Simulation summary

## Ti3Cu4Al (Pmm2, no. 25), Zn_Al, 1 in 4
DFT-r2SCAN results
ΔE_sub: 0.79 eV

## In4Ga3As3Sb4 (P1, no. 1), Cd_In (site 1 of 4), 1 in 8
DFT-PBEsol results
remark: doubtful
ΔE_sub: 0.41 eV

## Nb5Te4 (I4/m, no. 87), Cd_Nb (12-fold site), 1 in 15
optB88-vdW results
remark: doubtful: it includes the strain energy of another functional's geometry
ΔE_sub: 2.24 eV

## VPt3 (Pm-3m, no. 221), Lu_V, 1 in 8
DFT-PBEsol results
ΔE_sub: -2.10 eV

## Cs3RhF6 (R-3), Rb substituting for Cs (site 1 of 2), 1 in 9
DFT-r2SCAN results
ΔE_sub: -0.20 eV

## TiRu4Al3 (I4/mmm, no. 139), Pt_Ru, 1 in 16
DFT-HSE06 results
ΔE_sub: -1.78 eV

## cadmium stannate (Pbam, no. 55), vanadium dopant on a tin site, 1 in 4
r²SCAN+rVV10 results
ΔE_sub: -1.75 eV

## Sc2Zn2O5 (R3m, no. 160), Pb_Sc (5-fold site), 1 in 8
DFT-PBEsol results
remark: doubtful
ΔE_sub: 8.25 eV

## YNi3AuB (P-31m, no. 162), Se_B, 1 in 6
DFT-HSE06 results
ΔE_sub: 1.12 eV

## ZnSb2Te (R3m, no. 160), Br_Te, 1 in 7
HSE06+D3(BJ) results
remark: doubtful: it includes the strain energy of another functional's geometry
ΔE_sub: -0.15 eV

## V6GeSb (Pm-3, no. 200), Zn_Ge, 1 in 4
DFT-PBEsol results
ΔE_sub: 2.02 eV

## Li2Nb2Se3S (P3m1), W substituting for Nb (next to 3 S and 3 Se), 1 in 8
rev-vdW-DF2 results
remark: doubtful: it includes the strain energy of another functional's geometry
ΔE_sub: 2.82 eV

## Ga5Al3Sb8 (Cmm2), Se substituting for Sb (next to 3 Al and 1 Ga), 1 in 16
DFT-r2SCAN results
ΔE_sub: -0.01 eV

## Ga4PAs3 (Cm, no. 8), C_As (site 6 of 6), 1 in 12
PET-MAD-S 1.6+D3(BJ) (machine-learned potential) results
ΔE_sub: 2.41 eV

## AlB2As3 (I-4m2, no. 119), Cd_Al, 1 in 9
DFT-HSE06 results
remark: doubtful: it includes the strain energy of another functional's geometry
ΔE_sub: 1.72 eV

## chalcopyrite magnesium silicon arsenide, Nb_Mg, 1 in 16
SevenNet-l3i5 (machine-learned potential) results
ΔE_sub: 1.98 eV

## 1T-TiTe2 (P-3m1), Ta substituting for Ti, 1 in 9
rVV10 results
ΔE_sub: 1.23 eV

## PdAl (P2_13, no. 198), W_Pd, 1 in 16
DFT-HSE06 results
ΔE_sub: 3.94 eV

## NbMoS2Se2 (P3m1), Sb substituting for Se (next to 3 Nb), 1 in 8
MACE-MPA-0 (machine-learned potential) results
remark: doubtful: it includes the strain energy of another functional's geometry
ΔE_sub: 1.43 eV

## MoFeRh14 (P4/mmm, no. 123), Ni_Rh (site 2 of 5), 1 in 28
BEEF-vdW results
remark: doubtful: it includes the strain energy of another functional's geometry
ΔE_sub: -0.10 eV

## AgCu6 (I4/mmm), Li substituting for Ag, 1 in 5
DFT-r2SCAN results
ΔE_sub: -0.81 eV

## HgZnSe2 (P-4m2, no. 115), Ag_Zn, 1 in 8
DFT-PBEsol results
ΔE_sub: 1.61 eV

## chalcopyrite copper indium diselenide, Co_In, 1 in 10
DFT-HSE06 results
remark: doubtful: it includes the strain energy of another functional's geometry
ΔE_sub: 0.69 eV

## Ba2ScBiO6 (R-3, no. 148), N_O, 1 in 18
DFT-PBEsol results
ΔE_sub: 5.05 eV